Crystal & System & Theory & Remark & Result \\
\hline
gas-phase ligand-exchange reaction Ti(CH$_{3}$)Br$_{3}$ + Al(CH$_{3}$)$_{3}$ → Ti(CH$_{3}$)$_{2}$Br$_{2}$ + Al(CH$_{3}$)$_{2}$Br & - & PBE0-D3(BJ)//ωB97X-D3(BJ) & not checked against measurements; a lower saddle may exist & TS enthalpy at 298 K relative to separated reactants (singlet pathway, step 1 of 2) -16.4 kJ/mol \\
gas-phase ligand exchange Ir(hfac)(CO)2 + Si2H6 → IrH(CO)2 + CF3C(O)CHC(CF3)OSiH2SiH3 & hfac: hexafluoroacetylacetonate & r²SCAN-D4//ωB97X-D3(BJ) & not checked against measurements; DFT didn't confirm the whole path; part of the path wasn't followed, so the barrier may be higher & TS enthalpy at 298 K relative to separated reactants (singlet pathway, step 1 of 2) 64.8 kJ/mol \\
gas-phase oxidative addition Mo(EtCp)2 + SiH4 → MoH(EtCp)2(SiH3) & - & ωB97M-V//ωB97X-D3(BJ) & this method missed its lab check on activation energies; part of the path wasn't followed, so the barrier may be higher & transition-state enthalpy at 298 K relative to the separated reactants, triplet path 46.9 kJ/mol \\
gas-phase oxygen transfer Cu(hfac) + N2O → CuO(hfac) + N2 & hfac: hexafluoroacetylacetonate & PW6B95-D3(BJ)//ωB97X-D3(BJ) & the same calculation in ωB97M-V missed its lab check on activation energies; DFT didn't confirm the whole path; a far lower saddle may exist & enthalpy of the activated complex at 298 K relative to the separated-reactant asymptote (triplet route, elementary step 2 of 2) 112.1 kJ/mol \\
gas-phase ligand-exchange reaction YCl$_{3}$ + SiH$_{2}$Cl$_{2}$ → YHCl$_{2}$ + SiHCl$_{3}$ & - & r²SCAN-D4//ωB97X-D3(BJ) & not checked against measurements & TS enthalpy at 298 K relative to separated reactants (singlet pathway, step 1 of 2) 33.0 kJ/mol \\
gas-phase ligand-exchange reaction NbI$_{5}$ + BCl$_{3}$ → NbClI$_{4}$ + BCl$_{2}$I & - & r²SCAN-D4//ωB97X-D3(BJ) & not checked against measurements & TS enthalpy at 298 K relative to separated reactants (singlet pathway, step 2 of 2) 29.1 kJ/mol \\
gas-phase ligand exchange Co(acac)2 + SiH$_{2}$I$_{2}$ → Co(acac)I + SiH$_{2}$IOC(CH$_{3}$)(CHC(CH$_{3}$)(O)) & acac: acetylacetonate & PW6B95-D3(BJ)//ωB97X-D3(BJ) & not checked against measurements & H(TS) − H(separated reactants) at 298 K, quartet path, step 1 of 2 -1.6 kJ/mol \\
gas-phase protolysis WHCp2F + HF → WCp2F2 + H2 & - & PBE0-D3(BJ)//ωB97X-D3(BJ) & the same calculation in ωB97M-V missed its lab check on activation energies; DFT didn't confirm the whole path; part of the path wasn't followed, so the barrier may be higher & enthalpy of the singlet transition state relative to the separated reactants at 298 K 148.2 kJ/mol \\
gas-phase ligand exchange Sc(Me-amd)Cp2 + BH3 → ScHCp2 + BH2N(C(CH3)(NCH3))(CH3) & Me-amd: N,N'-dimethylacetamidinate & ωB97M-V//ωB97X-D3(BJ) & not checked against measurements & TS enthalpy at 298 K relative to separated reactants (singlet pathway, step 2 of 2) 40.2 kJ/mol \\
gas-phase ligand-exchange reaction W(CH$_{3}$)$_{3}$F$_{3}$ + Al(CH$_{3}$)$_{3}$ → W(CH$_{3}$)$_{4}$F$_{2}$ + Al(CH$_{3}$)$_{2}$F & - & PBE0-D3(BJ)//ωB97X-D3(BJ) & not checked against measurements & TS enthalpy at 298 K relative to separated reactants (singlet pathway, step 1 of 2) -43.0 kJ/mol \\
gas-phase ligand-exchange reaction TaH(CH$_{3}$)$_{2}$Cl$_{2}$ + AlH$_{3}$ → TaH$_{2}$(CH$_{3}$)Cl$_{2}$ + AlH$_{2}$(CH$_{3}$) & - & PBE0-D3(BJ)//ωB97X-D3(BJ) & not checked against measurements & TS enthalpy at 298 K relative to separated reactants (singlet pathway, step 2 of 2) -43.7 kJ/mol \\
gas-phase ligand exchange Ti(CH3)2Cp2 + AlCl3 → Ti(CH3)2CpCl + AlCpCl2 & - & PBE0-D3(BJ)//ωB97X-D3(BJ) & not checked against measurements; a lower saddle may exist & TS enthalpy at 298 K relative to separated reactants (singlet pathway, step 2 of 2) 8.8 kJ/mol \\
the gas-phase protolysis Ti(CH3)2Cp2 + HI → Ti(CH3)2CpI + CpH & - & r²SCAN-D4//ωB97X-D3(BJ) & the same calculation in ωB97M-V missed its lab check on activation energies & TS enthalpy at 298 K relative to separated reactants (singlet pathway, step 1 of 2) 71.5 kJ/mol \\
gas-phase reaction Ru(EtCp)(dmpd) + Si(NH2)4 → Ru(dmpd)(NH2) + Si(NH2)3(cyclo[C(CH2CH3)CHCHCHCH]) & second reactant: a molecular model of an amino group; surface modeled: silicon nitride; dmpd: 2,4-dimethylpentadienyl & ωB97M-V//ωB97X-D3(BJ) & not checked against measurements; another of the model's groups binds in the highest saddle, which may lie too low; a lower saddle may exist & TS enthalpy at 298 K relative to separated reactants (singlet pathway, step 1 of 2) 194.4 kJ/mol \\
gas-phase ligand exchange Ir(EtCp)(CO)2 + AlCl3 → IrCl(CO)2 + Al(EtCp)Cl2 & - & r²SCAN-D4//ωB97X-D3(BJ) & not checked against measurements & TS enthalpy at 298 K relative to separated reactants (singlet pathway, step 1 of 2) 33.7 kJ/mol \\
gas-phase ligand-exchange reaction NiCl$_{2}$ + SiH$_{2}$Cl$_{2}$ → NiHCl + SiHCl$_{3}$ & - & ωB97M-V//ωB97X-D3(BJ) & not checked against measurements & enthalpy of the activated complex at 298 K relative to the separated-reactant asymptote (triplet route, elementary step 2 of 2) 32.5 kJ/mol \\
gas-phase ligand exchange Ir(Me-amd)(CO)2 + Al(CH3)3 → Ir(CH3)(CO)2 + Al(Me-amd)(CH3)2 & Me-amd: N,N'-dimethylacetamidinate & PW6B95-D3(BJ)//ωB97X-D3(BJ) & not checked against measurements; one step's saddle wasn't found in DFT & TS enthalpy at 298 K relative to separated reactants (singlet pathway, step 1 of 2) -31.8 kJ/mol \\
gas-phase protolysis WH2Cp2 + PH3 → WH2(PH2)Cp + CpH & - & PW6B95-D3(BJ)//ωB97X-D3(BJ) & the same calculation in ωB97M-V missed its lab check on activation energies & TS enthalpy at 298 K relative to separated reactants (singlet pathway, step 2 of 2) 187.0 kJ/mol \\
the gas-phase protolysis Ru(CH2CHCH2)2(cod) + HCl → Ru(CH2CHCH2)(cod)Cl + CH3CHCH2 & cod: 1,5-cyclooctadiene & r²SCAN-D4//ωB97X-D3(BJ) & the same calculation in ωB97M-V missed its lab check on activation energies & TS enthalpy at 298 K relative to separated reactants (singlet pathway, step 1 of 2) 45.4 kJ/mol \\
gas-phase ligand-exchange reaction RuOF$_{4}$ + SiH$_{2}$Cl$_{2}$ → RuOClF$_{3}$ + SiH$_{2}$ClF & - & PW6B95-D3(BJ)//ωB97X-D3(BJ) & not checked against measurements; DFT didn't confirm the whole path; a lower saddle may exist & TS enthalpy at 298 K relative to separated reactants (singlet pathway, step 2 of 2) 19.8 kJ/mol \\
gas-phase silylation Ir(cod)Cp + SiH4 → Ir(SiH3)(cod) + CpH & cod: 1,5-cyclooctadiene & ωB97M-V//ωB97X-D3(BJ) & not checked against measurements; a lower saddle may exist & TS enthalpy at 298 K relative to separated reactants (singlet pathway, step 2 of 2) 119.0 kJ/mol \\
gas-phase ligand-exchange reaction TiF$_{4}$ + TiCl$_{4}$ → TiClF$_{3}$ + TiCl$_{3}$F & - & PBE0-D3(BJ)//ωB97X-D3(BJ) & not checked against measurements; DFT didn't confirm the whole path & TS enthalpy at 298 K relative to separated reactants (singlet pathway, step 1 of 2) -7.1 kJ/mol \\
gas-phase protolysis PtH(CH3)(cod) + H2 → PtH2(cod) + CH4 & cod: 1,5-cyclooctadiene & r²SCAN-D4//ωB97X-D3(BJ) & the same calculation in ωB97M-V missed its lab check on activation energies & TS enthalpy at 298 K relative to separated reactants (singlet pathway, step 2 of 2) 93.6 kJ/mol \\
gas-phase exchange Pt(CH$_{3}$)$_{2}$(cod) + SiH$_{2}$I$_{2}$ = Pt(CH$_{3}$)(cod)I + SiH$_{2}$ICH$_{3}$ & cod: 1,5-cyclooctadiene & PBE0-D3(BJ)//ωB97X-D3(BJ) & not checked against measurements; part of the path wasn't followed, so the barrier may be higher & TS enthalpy at 298 K relative to separated reactants (singlet pathway, step 2 of 2) 69.5 kJ/mol \\
gas-phase ligand exchange via proton transfer TaI$_{5}$ + HN(CH$_{3}$)$_{2}$ → Ta(N(CH$_{3}$)$_{2}$)I4 + HI & - & PW6B95-D3(BJ)//ωB97X-D3(BJ) & the same calculation in ωB97M-V missed its lab check on activation energies; part of the path wasn't followed, so the barrier may be higher & TS enthalpy at 298 K relative to separated reactants (singlet pathway, step 2 of 2) 16.4 kJ/mol \\
the gas-phase insertion RuCl2(CO)3 + SiF2 → Ru(SiClF2)Cl(CO)3 & - & PBE0-D3(BJ)//ωB97X-D3(BJ) (ωB97X-V for some structures) & the same calculation in ωB97M-V missed its lab check on activation energies; part of the path wasn't followed, so the barrier may be higher & TS enthalpy at 298 K relative to separated reactants (singlet pathway, step 2 of 2) -234.5 kJ/mol \\
the gas-phase ligand exchange Sc(MeCp)3 + AlCl3 → Sc(MeCp)2Cl + Al(MeCp)Cl2 & - & PW6B95-D3(BJ)//ωB97X-D3(BJ) & not checked against measurements & TS enthalpy at 298 K relative to separated reactants (singlet pathway, step 1 of 2) -77.1 kJ/mol \\
gas-phase silylation reaction Ti(N(CH$_{3}$)$_{2}$)4 + SiH$_{2}$Cl$_{2}$ → Ti(N(CH$_{3}$)$_{2}$)3(SiHCl$_{2}$) + HN(CH$_{3}$)$_{2}$ & - & r²SCAN-D4//ωB97X-D3(BJ) & not checked against measurements; part of the path wasn't followed, so the barrier may be higher & TS enthalpy at 298 K relative to separated reactants (singlet pathway, step 1 of 2) 49.2 kJ/mol \\
the gas-phase ligand exchange VOCl3 + Al(N(CH3)2)3 → VO(N(CH3)2)Cl2 + Al(N(CH3)2)2Cl & - & PBE0-D3(BJ)//ωB97X-D3(BJ) & not checked against measurements; one step's saddle wasn't found in DFT & TS enthalpy at 298 K relative to separated reactants (singlet pathway, step 1 of 2) -45.9 kJ/mol \\
the gas-phase ligand exchange Al(CH3)2Cl + TiCl4 → Al(CH3)Cl2 + Ti(CH3)Cl3 & - & CCSD(T)//ωB97X-D3(BJ) & not checked against measurements; part of the path wasn't followed, so the barrier may be higher; its basis overbinds saddles with such heavy atoms, so the barrier is probably too low & enthalpy of the singlet transition state relative to the separated reactants at 298 K 1.2 kJ/mol \\
the gas-phase protolysis PtF6 + CH3CH(CH3)OH → Pt(CH3CH(CH3)O)F5 + HF & - & PBE0-D3(BJ)//ωB97X-D3(BJ) & the same calculation in ωB97M-V missed its lab check on activation energies; DFT didn't confirm the whole path; strong spin-orbit coupling is left out & enthalpy of the activated complex at 298 K relative to the separated-reactant asymptote (triplet route, elementary step 2 of 2) -31.8 kJ/mol \\
gas-phase silylation Ir(Me-amd)(CO)2 + Si2H6 → Ir(SiH3)(CO)2 + SiH3N(C(CH3)(NCH3))(CH3) & Me-amd: N,N'-dimethylacetamidinate & ωB97M-V//ωB97X-D3(BJ) & not checked against measurements & TS enthalpy at 298 K relative to separated reactants (singlet pathway, step 2 of 2) 0.7 kJ/mol \\